Calculated properties

With GFN1-xTB (tight binding), we obtain for a two-dimensional (2D) nanosheet of ZrS2 (uniaxial strain of +1% parallel to the shortest primitive vector) a strain energy of 0.592 meV per atom and a 2D uniaxial stress σ (positive in tension) of 0.457 N/m. Calculations on hexagonal ZnTe (space group #186) ([0001] axis strained uniaxially by -3%) with r2SCAN yield a strain energy of 8.070 meV per atom and a σ (uniaxial, tension positive) of -2.883 GPa. With EDIP (force field), we obtain for SiC (space group #156) (+2.4% biaxial strain parallel to (10-10)) a strain energy of 17.63 meV per atom and an average in-plane stress (σ_xx + σ_yy)/2 (tensile > 0) of 11.00 GPa. With GFN1-xTB (tight binding), we obtain for In5GaN6 (space group #8) ([001] axis strained uniaxially by -1.6%) a strain energy of 0.990 meV per atom and a σ (uniaxial, tension positive) of -1.180 GPa. With MACE-MPA-0 (machine-learned potential), we obtain for BaSrHfTiO6 (space group #216) (-0.75% biaxial strain parallel to (001)) a strain energy of 1.629 meV per atom and an average in-plane stress (σ_xx + σ_yy)/2 (tensile > 0) of -2.603 GPa. Calculations on Li2CdSiSe4 (space group #82) (+2.4% biaxial strain parallel to (001)) with PET-OMat-S (machine-learned potential) yield a strain energy of 3.196 meV per atom and an average in-plane stress (σ_xx + σ_yy)/2 (tensile > 0) of 0.817 GPa. With PBEsol, we obtain for ordered AlAs0.5Sb0.5 (space group #160) ((10-10) biaxial strain, ε_∥ = +2.4%, ε_⊥ = 0) a strain energy of 12.92 meV per atom and an average in-plane stress (σ_xx + σ_yy)/2 (tensile > 0) of 3.192 GPa. With PBEsol, we obtain for Ge3Si3N8 (space group Cc) (-0.5% biaxial strain in the (100) plane) a strain energy of 0.757 meV per atom and an average in-plane stress (σ_xx + σ_yy)/2 (tensile > 0) of -1.973 GPa. With PET-OMAD-S (machine-learned potential), we obtain for NbWMo2 (space group #6) (+1.5% biaxial strain parallel to (001)) a strain energy of 7.258 meV per atom and an average in-plane stress (σ_xx + σ_yy)/2 (tensile > 0) of 4.887 GPa. With SevenNet-0 (machine-learned potential), we obtain for GeSi2 (space group #164) (-2% biaxial strain parallel to (0001)) a strain energy of 8.200 meV per atom and an average in-plane stress (σ_xx + σ_yy)/2 (tensile > 0) of -3.159 GPa. With PET-OMat-S+D3(BJ) (machine-learned potential), we obtain for Al5P3As2 (space group I-4m2) (-2.25% biaxial strain in the (110) plane, other dimensions held) a strain energy of 12.79 meV per atom and an average in-plane stress (σ_xx + σ_yy)/2 (tensile > 0) of -4.486 GPa. With SCC-DFTB (tight binding), we obtain for Si-XII ((0001) biaxial strain, ε_∥ = +2%, ε_⊥ = 0) a strain energy of 11.03 meV per atom and an average in-plane stress (σ_xx + σ_yy)/2 (tensile > 0) of 4.657 GPa. Calculations on Ca3Mn2O7 (space group #63) (-2.4% biaxial strain parallel to (001)) with MACE-MPA-0 (machine-learned potential) yield a strain energy of 12.06 meV per atom and an average in-plane stress (σ_xx + σ_yy)/2 (tensile > 0) of -7.220 GPa. Calculations on Si2GeO6 (space group C2) (+1.6% biaxial strain in the (001) plane) with PET-OMat-S (machine-learned potential) yield a strain energy of 1.771 meV per atom and an average in-plane stress (σ_xx + σ_yy)/2 (tensile > 0) of 1.277 GPa. With Stillinger-Weber (force field), we obtain for CdHgZn2S4 (space group #156) ((0001) biaxial strain, ε_∥ = +3%, ε_⊥ = 0) a strain energy of 23.10 meV per atom and an average in-plane stress (σ_xx + σ_yy)/2 (tensile > 0) of 5.245 GPa. Calculations on ordered W0.875Mo0.125 (space group #12) (+1% biaxial strain parallel to (001)) with GFN1-xTB (tight binding) yield a strain energy of 4.889 meV per atom and an average in-plane stress (σ_xx + σ_yy)/2 (tensile > 0) of 4.317 GPa. Calculations on InSb-I (+2% biaxial strain parallel to (001)) with PBEsol yield a strain energy of 4.609 meV per atom and an average in-plane stress (σ_xx + σ_yy)/2 (tensile > 0) of 1.072 GPa. Calculations on MgZnO2 (space group Cm) (-3% uniaxial strain along [100]) with rigid-ion Morse (force field) yield a strain energy of 2.412 meV per atom and a σ (uniaxial, tension positive) of -1.867 GPa. With PBEsol, we obtain for Co6PtNi (space group #187) (+1.6% strain along [0001], no Poisson relaxation) (remark: doubtful) a strain energy of 3.716 meV per atom. Calculations on rutile GeO2 (space group P42/mnm) (+1% biaxial strain in the (001) plane) with revPBE+D3 yield a strain energy of 1.620 meV per atom and an average in-plane stress (σ_xx + σ_yy)/2 (tensile > 0) of 2.486 GPa. Calculations on InGaO3 (space group #161) ((0001) biaxial strain, ε_∥ = +1.6%, ε_⊥ = 0) with PET-MAD-S 1.6 (machine-learned potential) yield a strain energy of 8.395 meV per atom and an average in-plane stress (σ_xx + σ_yy)/2 (tensile > 0) of 7.422 GPa. With PET-MAD-S 1.6 (machine-learned potential), we obtain for ordered Ta0.5Nb1.5Mo (space group #164) (under +0.75% shear between [0001] and [1-100]) a strain energy of 0.174 meV per atom and a τ_shear of 0.437 GPa. Calculations on Ba2InNbO6 (space group #123) (+1% biaxial strain parallel to (001)) with PBEsol yield a strain energy of 2.802 meV per atom and an average in-plane stress (σ_xx + σ_yy)/2 (tensile > 0) of 3.139 GPa. Calculations on Li6S2HI (space group C2) (-1.5% biaxial strain in the (001) plane) with MACE-MPA-0 (machine-learned potential) yield a strain energy of 1.338 meV per atom and an average in-plane stress (σ_xx + σ_yy)/2 (tensile > 0) of -0.780 GPa. Calculations on RuCoNi (space group #156) (+1% biaxial strain parallel to (0001)) with PET-OMat-S (machine-learned potential) yield a strain energy of 3.529 meV per atom and an average in-plane stress (σ_xx + σ_yy)/2 (tensile > 0) of 4.580 GPa. With PET-MAD-S 1.6 (machine-learned potential), we obtain for W2CoPtP2 (space group #31) (-1% biaxial strain parallel to (001)) a strain energy of 2.969 meV per atom and an average in-plane stress (σ_xx + σ_yy)/2 (tensile > 0) of -3.584 GPa. With PBE, we obtain for NaLiNb2O6 (space group #146) (under +3% shear between [0001] and [11-20]) a strain energy of 0.690 meV per atom and a τ_shear of 0.595 GPa. Calculations on Ni3Au3Sn2 (space group #6) (+0.5% biaxial strain parallel to (001)) with MACE-MPA-0 (machine-learned potential) yield a strain energy of 0.281 meV per atom and an average in-plane stress (σ_xx + σ_yy)/2 (tensile > 0) of 0.562 GPa. With PET-OMat-S (machine-learned potential), we obtain for ordered MnS0.5Se0.5 (space group #156) (+1.6% biaxial strain parallel to (10-10)) (remark: not the ground state) a strain energy of 3.048 meV per atom and an average in-plane stress (σ_xx + σ_yy)/2 (tensile > 0) of 1.244 GPa. Calculations on Pb2TiSnO6 (space group #99) ([001] axis strained uniaxially by +0.5%) with PBEsol yield a strain energy of 0.028 meV per atom and a σ (uniaxial, tension positive) of 0.308 GPa. With PBEsol, we obtain for a two-dimensional (2D) nanosheet of ordered HfSe1.5Te0.5 (in-plane ε_xx = ε_yy = +2.4%) a strain energy of 9.887 meV per atom and an average in-plane stress (tensile positive) of 1.616 N/m. With PET-OMat-S+D3(BJ) (machine-learned potential), we obtain for ordered MoSe0.75S1.25 (space group #8) (-1.2% biaxial strain parallel to (100)) a strain energy of 3.997 meV per atom and an average in-plane stress (σ_xx + σ_yy)/2 (tensile > 0) of -2.962 GPa.